Computed values

HSE06 on r2SCAN geometries predicts that a Ga atom (bonded to 4 O at 1.80 to 1.88 Å) (the lower in coupling of 2 such) in amorphous indium gallium zinc oxide with an atomic ratio of In:Ga:Zn = 10:1:1 (sample 4, generated by quenching, no defect introduced) (remark: such values missed their lab check; a learned potential made the glass) has a C_Q(⁷¹Ga) of -14.7 MHz. ωB97M-V//ωB97X-D3(BJ) predicts that gaseous In(OMe)3 (name: trimethoxoindium) has an energy of the optimised cation relative to the vertically ionised molecule of -0.96 eV and a ΔE for anion relaxation from the neutral equilibrium structure of -1.23 eV. r2SCAN+rVV10 predicts that Hf(OEt)4 adsorbed on Si(100)-(2×1), with one OH and one H on each dimer, and every OH on the same side of the row (non-dissociative adsorption, θ = 0.42 nm⁻²) (remark: not checked against measurements; partly dissociated, with a bond stretched by over 18%; counts from the monomer, though the vapour can be largely dimers; a bond of the surface opens) has an adsorption energy (negative if bound) of -1.57 eV. ωB97M-V//ωB97X-D3(BJ) predicts that gas-phase cleavage of the parent ion MoO(NH₂)⁺ into the fragment ion Mo(NH₂)⁺ and atomic O (remark: not checked against measurements) has a 0 K dissociation energy of 5.63 eV. ωB97M-V//ωB97X-D3(BJ) gives the gas-phase ion-pair formation e⁻ + MoCp(allyl)(CO) → MoCp(allyl)⁻ + CO⁺ + e⁻ (remark: not checked against measurements; a ground state's spin is unsure) a reaction threshold energy from thermochemistry at 0 K of 15.24 eV. ωB97M-V//PBE0-D3(BJ) gives the gas-phase reaction AlFCl2 → AlFCl + Cl (remark: not checked against measurements) a ΔH_diss(298 K) of the bond of 490.0 kJ mol⁻¹, a ΔG_r at 298 K and 1 bar of 449 kJ mol⁻¹, a ΔG_r at 500 K and 1 bar of 421 kJ mol⁻¹ and a ΔG_r at 700 K and 1 bar of 393 kJ mol⁻¹. ωB97M-V//ωB97X-D3(BJ) gives the gas-phase dissociation ZnCl(acac)⁺ → Zn(acac)⁺ + Cl (acac: acetylacetonato) (remark: not checked against measurements) a 0 K dissociation energy of 2.65 eV. ωB97M-V/SMD//B3LYP-D4 with no outer waters gives the aqueous conversion of [Co(CO3)(H2O)4] (distorted octahedral, quartet, ligand bound by 2 O) to [Co(CO3)(H2O)5] (octahedral, quartet, ligand bound by 1 O) (balanced by liquid water; ligand, in any protonation state: carbonate) (remark: not checked against measurements) a standard Gibbs energy change (ΔG°, 25 °C) of 12.9 kJ mol⁻¹. optB88-vdW//r2SCAN+rVV10 gives the reaction Ru(EtCp)(dmpd) → Ru(EtCp)* + dmpd* (Ru(EtCp)(dmpd) = (2,4-dimethylpentadienyl)(ethylcyclopentadienyl)ruthenium) at a full inhibitor layer of 3-hexyne (bound by hexyne → C6H9* + ½ H2; 2.8 per nm²) on bare TiN(100) slab (supercell area of 1.78 nm²) (remark: not checked against measurements; from a constrained structure, not a true saddle) an apparent activation energy relative to the separated reactants of 4.34 eV, an E_TS − E_IS, with the adsorbed state as initial state (IS) of 5.38 eV and a TS energy on the inhibited surface relative to that on the uninhibited surface, each at its best site of 4.35 eV. r2SCAN ΔSCF gives an In atom (with a share of the trapped electrons; neighbours O at 2.20, 2.20, 2.22 and 2.40 Å; nearest metal Ga at 2.91 Å; 1.76 Å from the defect) at an O vacancy (charge 0; the missing O was bonded to 1 In and 3 Ga; nearest metals In at 1.8 Å, Ga at 1.9 Å, Ga at 2.3 Å, Ga at 2.3 Å and Ga at 3.2 Å) in a-In-Ga-O (cation ratio In:Ga = 1:2) (remark: not checked against measurements; a learned potential made the glass) a ΔE_B(In 3d) with respect to the pristine-film In average of -0.22 eV. HSE06 on r2SCAN+rVV10 geometries gives a stack of MoS2, WS2 and WS2 (bottom to top) in AbA CaC BcB stacking (bottom-up stacking notation, uppercase anions, strained into a commensurate 1×1 cell) (remark: not checked against measurements) a layer-projected weight of the conduction band minimum (CBM) on layer 2 from the bottom of 0.00 % and a layer-projected weight of the conduction band minimum (CBM) on layer 3 from the bottom of 0.00 %. r2SCAN molecular dynamics predicts that a recoiling As atom in gallium monoarsenide (GaAs) in No. 216 (144-atom cell, T = 0 K, struck atom bound to 4 Ga atoms, initial momentum tilted about 3° from [111] and 68° from the direction of a bonding partner, Ga atom 4.2 Å forward along the recoil axis at a lateral offset of 2.1 Å) (remark: not checked against measurements; from the kinematics of one head-on collision with a free atom) has a lowest H ion impact energy that can deliver the threshold recoil for any residual damage of 218 eV, a lowest He ion impact energy that can deliver the threshold recoil for any residual damage of 59.2 eV, a lowest B ion impact energy that can deliver the threshold recoil for any residual damage of 25.9 eV, a lowest F ion impact energy that can deliver the threshold recoil for any residual damage of 17.7 eV, a lowest Ar ion impact energy that can deliver the threshold recoil for any residual damage of 12.6 eV and a lowest As ion impact energy that can deliver the threshold recoil for any residual damage of 11.4 eV. transition-state theory on optB88-vdW//r2SCAN+rVV10 predicts that the reaction O-H* + Ru(EtCp)2 → O-Ru(EtCp)* + EtCpH (Ru(EtCp)2 = bis(ethylcyclopentadienyl)ruthenium) at a full inhibitor layer of acetylacetone (enol) (bound by Hacac + OH* → C5H7O2* + H2O; 3.6 per nm²), less one molecule per cell, on amorphous Al₂O₃ film surface with an areal OH density of 7.2/nm² (at a gas pressure of 10 Pa, in a 1.11 nm² simulation cell) (remark: not checked against measurements; an unconfirmed saddle; one patch of a glass that a learned potential made; the slab has a lower form; with estimated vibrations) has an Arrhenius parameter E_a for the rate constant from the adsorbed state at 250 °C of 2.68 eV, a log10 of the first-order rate constant for reaction of the adsorbed species, in s⁻¹, at 250 °C of -13.9, a log10 of the backward rate constant (s⁻¹) at 250 °C of 10.4 and a base-10 logarithm of the reactive sticking coefficient, 250 °C of -24.2. RPBE//rev-vdW-DF2 predicts that Sc(CH3NC(CH3)NCH2)Cp2 adsorbed on Al/Sc-terminated Al3Sc(111) (remark: the same calculation in rev-vdW-DF2 missed its lab check; some starts fell apart, so it may be short-lived) has a formation energy relative to Sc(s), CH₄(g), NH₃(g) and H₂(g) of 15.69 eV. DFT (PBEsol) predicts that H-doped Ru(0001)/bcc Ta(110) coincidence interface (areal solute density 1/0.76 nm⁻², commensurate 6:5 surface cells, θ = 19.5°, ε(Ta) = 0.2%, -1.8%) (remark: the same calculation in r2SCAN missed its lab check; an idealized interface, with no sites tried inside the Ta; the conductor would break within itself first) has a Rice-Wang strengthening energy per solute atom (positive = strengthening, negative = embrittling), solute remaining on the Ta surface of -0.68 eV. RPBE ΔSCF on r2SCAN+rVV10 geometries predicts that a surface Ni atom (bonded to 4 Si, and to C of the adsorbate; 0.3 Å above the adsorbate-free surface's top heavy atom) beside reacted Cr(CO)6 (split into C5CrO5 (on Ni and Si) and CO (on Ni)) on bare (010) surface of NiSi (space group Pnma, b < a and b < c) (surface concentration Γ = 0.89 nm⁻²) (remark: its lab check passed, but had no case like this; the thin slab distorts; the surface is metastable, as it has a lower form; other products may be lower) has an E_B(Ni 2p3/2) − E_B(substrate Ni 2p3/2) of -0.39 eV. RPBE//rev-vdW-DF2 predicts that the reaction CCHCHC* → CHCHC* + C* on Al-terminated γ-TiAl(110) has an energy barrier for the surface reaction from the adsorbed initial state of 1.52 eV. r2SCAN meta-GGA gives Cr_Zr in zirconium oxide (ZrO₂) in No. 137 (remark: a lower state may be missing) an unpaired electron number in the q = -4 state of 4. RPBE-D3//r2SCAN+rVV10 gives atomic Cl adsorbed on bare bixbyite Y2O3(111) (at an adsorbate coverage of 0.52 per square nanometre) (remark: not checked against measurements; the gap nearly closes, so it's sensitive to the cell and method) an adsorption energy (negative if bound) of -2.48 eV and an E_ad referenced to 0.5 Cl₂ of -1.19 eV. DFT (PBEsol) predicts that B at the Rh(111)/β-Si₃N₄(0001) coincidence interface (solute coverage 1 atom per 1.56 nm², 25:3 coincidence cell, 30° rotation, Si₃N₄ strained 2% and 2%) (remark: not checked against measurements; an idealized interface, with no sites tried inside the Si3N4) has a lowest segregation energy, referenced to an interstitial site in bulk Rh (negative values favour segregation) of -0.86 eV. rev-vdW-DF2 + harmonic transition-state theory gives H in-diffusion at Sc-terminated ScSi(010) (axes c < a < b, 1.7 H atoms/nm², from its most stable site up to 2.15 Å deep to that 2.15 to 4.3 Å deep, no tunneling) (remark: not checked against measurements; run without spin, though it may be magnetic) a base-10 logarithm of the rate constant in s⁻¹ at 200 °C of 10.1, a base-10 logarithm of the rate constant in s⁻¹ at 300 °C of 10.6 and a base-10 logarithm of the rate constant in s⁻¹ at 400 °C of 11.0. HSE06 hybrid DFT gives a nearest-neighbor Si_Hf–C_O pair in monoclinic hafnium dioxide in No. 14 (charge +1, spin 1/2, on the O site with 4 Hf at a mean 2.20 Å, about C1 symmetry, nucleus: Hf with 7 O at 2.01 to 2.37 Å, 3.37 Å from the atom with the most spin) (remark: this charge is never the stable one) a Voronoi spin population of the atom of 0.006 electrons, a p-orbital spin population in the atom's PAW sphere of 0.001 electrons and a N_d↑ − N_d↓ in the atom's PAW sphere of 0.004 electrons. HSE06 on r2SCAN geometries gives 4H-SiC (P63mc) with P on 2.08% of the Si sites (1.0×10²¹ cm⁻³) (periodic array of neutral dopants, site beside 4 C (quasi-cubic), at the undoped r2SCAN lattice, site symmetry 3m, no spin-orbit coupling) (remark: not checked against measurements; another form is close in energy, and other methods may prefer it) a number of conduction electrons per impurity atom of 1. HISS predicts that N on O's site in amorphous In-Ga-Zn oxide (In:Ga:Zn = 2:2:1) (at an O site originally bonded to Ga at 1.83 Å, Zn at 1.99 Å, In at 2.18 Å, Fermi level at the conduction band minimum, against ½N2 and ½O2) (remark: a learned potential made the glass; not checked against measurements, and a related check on crystals missed; one site in one model) has an energy of formation for charge state +1 of 6.23 eV and an energy of formation for charge state -1 of 3.87 eV. HSE06//r2SCAN+rVV10 gives silanol-terminated alpha-cristobalite SiO₂ (101) surface (4.9 single OH/nm²) after a HF uptake of 1.2 molecules/nm² (cell area 1.63 nm²) a change in the vacuum level from the unmodified surface, with potentials aligned deep in the slab of 0.32 eV. r2SCAN meta-GGA gives a Ga atom (neighbours O at 1.83, 1.86 and 1.89 Å; H at 1.58 Å; nearest metal Zn at 2.98 Å; 1.58 Å from the defect) at an O vacancy holding one H (charge -1; as H on metal; the missing O was bonded to 2 Ga and 1 Zn; nearest metals Ga at 1.9 Å, Zn at 1.9 Å, Ga at 2.4 Å, Zn at 3.2 Å and Ga at 3.3 Å) in amorphous Ga-Zn oxide (Ga:Zn = 1:1) (remark: such values missed their lab check; a learned potential made the glass; metals trap two of the electrons, and in HSE06 such forms are almost never as stable as charge +1) a C_Q(⁷¹Ga) of -20.1 MHz and a quadrupole asymmetry parameter η of 0.45. HSE06 hybrid DFT gives near-interface O vacancy in Al₂O₃/Al₀.₂₅Ga₀.₇₅N(0001) (1.1 Å from interface 1 into the amorphous Al₂O₃ layer, Ga-polar Al₀.₂₅Ga₀.₇₅N(0001) in contact with a-Al₂O₃, site with 2 Al, 1 Ga nearest neighbours) (remark: one site in one model; shallow levels aren't counted; a lower structure may be missing) a stable charge state q at E_F = E_V (Al₀.₂₅Ga₀.₇₅N) of 2 e and a q(E_F = E_CBM), Al₀.₂₅Ga₀.₇₅N of 0.00 e. rev-vdW-DF2 gives the reaction HCHO* → CH2* + O* on Si-terminated tetragonal WSi2(112) (remark: the surface itself rearranges) a stretched C-O bond length in the TS geometry (bond breaking) of 1.98 Å, a magnitude of the imaginary frequency at the transition state in the rigid-slab approximation of 433 1/cm, a net QTAIM charge on the adsorbate in the transition state of -1.91 e and a change in forward activation energy on including zero-point energy of -0.09 eV. RPBE gives a supported W_6 cluster on bare θ-TaN(0001), Ta-terminated (before reaction with the surface) (remark: the same calculation in r2SCAN+rVV10 missed its lab check; a larger cell may hold a lower, longer shape) an energy of the heaped or upright form less the flat-lying form of 0.70 eV. r2SCAN+rVV10 gives wurtzite Al₀.₆₇Sc₀.₃₃N doped with 8.33% Ga on the cation sites (film orientation (0001), +3% biaxial strain, single quasi-random Al₂₈Sc₁₆Ga₄N₄₈ supercell, mono-domain) (remark: not checked against measurements) a stiffness tensor element c11 of 284 GPa, a stiffness tensor element c12 of 134 GPa, a stiffness tensor element c13 of 128 GPa, a stiffness tensor element c33 of 147 GPa and a stiffness tensor element c44 of 121 GPa. DD-PBE0 on HSE06 geometries predicts that a nearest-neighbor V_Ga–Mg_Ga pair in gallium mononitride (GaN) (charge -1, spin 3/2, about C1 symmetry, nucleus: N with 3 Ga at 1.93 to 1.94 Å, 3.6 Å from the atom with the most spin) has an isotropic hyperfine parameter A_iso of ¹⁴N of 10.9 MHz, a ¹⁴N anisotropic hyperfine constant b (A∥ = a + 2b) of 12.1 MHz, a quadrupolar coupling constant C_Q for nitrogen-14 of 3.79 MHz and a Voronoi spin population of the atom of 0.793 electrons. r2SCAN-D4/SMD//B3LYP-D4 predicts that the aqueous cleavage of the Si-O bond of Si(OH)3-OH by HF with acetic acid (3 more waters included explicitly, 1 mol dm⁻³ etchant with its components already associated, proceeds associatively) (remark: this method missed its lab check; in ωB97M-V/SMD it lies below a neighboring minimum, so is no barrier from that side) has a Gibbs energy ΔG of transition state 2 (transfer of hydrogen) relative to the infinitely separated reactants at 25 °C of 17.7 kJ mol⁻¹.